[r²SCAN+rVV10] Ga3TlI4 in Cmmm, No. 65: m*_h,a = 0.25 m_e, b-axis hole effective mass = 0.30 m_e, hole effective mass along [001] = 0.33 m_e
[r²SCAN] GaRh2B2 in I4/mmm, No. 139: ⟨V_Bader⟩(Rh) = 15.1 Å³, ⟨V_Bader⟩(Ga) = 11.8 Å³, ⟨V_Bader⟩(B) = 6.7 Å³
[r²SCAN] Zn2Au4CuY in R-3m, No. 166: imaginary part of the interband dielectric function at 0.5 eV = 39, imaginary part of the interband dielectric function at 0.75 eV = 47, imaginary part of the interband dielectric function at 1 eV = 51, imaginary part of the interband dielectric function at 1.25 eV = 34, imaginary part of the interband dielectric function at 1.5 eV = 29, imaginary part of the interband dielectric function at 2 eV = 12
[r²SCAN] Sm5Ga3 in P4/ncc: ω_p = 1.58 eV, rms electron group velocity at E_F = 1.93 ×10⁵ m/s, ρ_0 × λ = 40.9 ×10⁻¹⁶ Ω m², minimum plasma frequency = 1.54 eV, ω_p,max = 1.60 eV, figure of merit ρλ along the optimal transport axis = 38.3 ×10⁻¹⁶ Ω m²
[r²SCAN] ZnRu2La3 in P4/mmm, No. 123: ⟨V_Bader⟩(La) = 22.1 Å³, ⟨V_Bader⟩(Ru) = 25.6 Å³, ⟨V_Bader⟩(Zn) = 25.6 Å³
[r²SCAN] tetragonal tungsten bronze BNN in P4bm, No. 100: average volume per atom = 13.7 Å³ per atom
[r²SCAN+rVV10] C8H6Cl2CuN2 in C2/m, No. 12: average partial charge on copper by Bader partitioning = 1.03 e, average partial charge on carbon by Bader partitioning = 0.27 e, average partial charge on nitrogen by Bader partitioning = -1.28 e, average partial charge on hydrogen by Bader partitioning = 0.11 e, average partial charge on chlorine by Bader partitioning = -0.63 e
[r²SCAN] BaMg8Zn4 in I4/mmm: calculated electronic band gap = 0.00 eV
[r²SCAN+rVV10] LaAgSn2Se4 in P2/m: electric field gradient V_zz at Ag = 1.99 ×10²¹ V/m², η of the EFG at Ag = 0.14, electric field gradient V_zz at La = -3.66 ×10²¹ V/m², η of the EFG at La = 0.61, magnitude of C_Q(La) = 18.2 MHz, highest nuclear quadrupole resonance frequency of lanthanum = 3.75 MHz
[r²SCAN] Pr3Pt2 in R-3: imaginary part of the interband dielectric function at 0.5 eV = 94, imaginary part of the interband dielectric function at 0.75 eV = 54, imaginary part of the interband dielectric function at 1 eV = 40, imaginary part of the interband dielectric function at 1.25 eV = 31, imaginary part of the interband dielectric function at 1.5 eV = 25, imaginary part of the interband dielectric function at 2 eV = 17
[r²SCAN] Sc2NiIn2Sn4 in Cmmm: imaginary part of the interband dielectric function at 0.5 eV = 69, imaginary part of the interband dielectric function at 0.75 eV = 50, imaginary part of the interband dielectric function at 1 eV = 39, imaginary part of the interband dielectric function at 1.25 eV = 35, imaginary part of the interband dielectric function at 1.5 eV = 29, imaginary part of the interband dielectric function at 2 eV = 20
[HSE] FeLi6H8 in Fm-3m, No. 225: calculated electronic band gap = 3.11 eV
[r²SCAN] Ag2Mg3Ba3 in Pnma, No. 62: calculated electronic band gap = 0.00 eV
[r²SCAN+rVV10] Nb2SiTe4 in P-1, No. 2: elastic constant C11 = 151 GPa, elastic constant C12 = 11.2 GPa, elastic constant C13 = 36.4 GPa, elastic constant C22 = 37.2 GPa, elastic constant C23 = 19.8 GPa, elastic constant C33 = 134 GPa
[r²SCAN] Nb6CP2 in C2/m, No. 12: 4d orbital population per Nb atom (occupied states) = 4.2, E_F-referenced center of mass of the occupied Nb 4d partial DOS = -2.82 eV, 2p orbital population per C atom (occupied states) = 3.2, E_F-referenced center of mass of the occupied C 2p partial DOS = -4.51 eV, 3p orbital population per P atom (occupied states) = 3.5, E_F-referenced center of mass of the occupied P 3p partial DOS = -5.00 eV
[r²SCAN] Sr2Pd4Sb3P in P-4m2: average volume per atom = 22.3 Å³ per atom
[r²SCAN+U+rVV10 shifted to the HSE06 gap] Fe2AgCl8 in C2/m, No. 12: index of refraction at 589 nm along a principal axis tilted 47° from a = 2.05, refractive index for 589 nm light polarised parallel to the b-axis = 2.02, n at 589 nm along the indicatrix axis 38° from the crystallographic c axis = 2.37
[r²SCAN+rVV10] Sn2AcNaBr8 in P2/m, No. 10: 4p orbital population per Br atom (occupied states) = 5.4, occupied Br 4p band centre relative to the VBM = -2.23 eV
[r²SCAN+rVV10] Ba2Ag4SnBi3 in P-4m2: g(E_F) = 0.32 per eV per atom
[HSE] Sn2Hg3Rb2S8 in P21/c, No. 14: calculated electronic band gap = 2.74 eV [observed: Sn2Hg3Rb2S8 (monoclinic): band gap = 2.4 eV]
[r²SCAN+rVV10] Hf3SbS8 in R-3m, 121Sb Mössbauer spectrum: δ_IS (Sb, rel. to InSb) = -2.82 mm/s, antimony nuclear quadrupole coupling e²Qq = 1.54 mm/s, electric field gradient V_zz at Sb = -3.51 ×10²¹ V/m², η of the EFG at Sb = 0.00
[r²SCAN] In3AgRh2Mg3 in P-62m, No. 189: width of the energy range where the principal components of Re ε differ in sign = 0.00 eV, mean imaginary dielectric constant ε₂ due to interband transitions at wavelengths of 800 to 2500 nm = 34
[r²SCAN] Al2CuTi3C in Fd-3m, No. 227: Re ε_r at 633 nm wavelength = 2.2, absorptive part ε_2 of the complex permittivity for 633 nm light = 21
[r²SCAN+rVV10 shifted to the HSE06 gap] C10H7Br2NO3S in P-1, No. 2: energy at which direct absorption first reaches 1 per micrometre = 3.68 eV, calculated optical absorption onset relative to E_g = 0.12 eV, energy at which direct absorption first reaches 10 per micrometre = 3.70 eV, direct absorption coefficient at 589 nm = 0.00 per μm, ideal PCE at 0.5 μm absorber thickness (direct transitions only) = 0.6 %